Nd5Co2O12 (space group C2/m), transition: Curie by r2SCAN disordered spins -> MFA Curie temperature from disordered spin configurations 148 K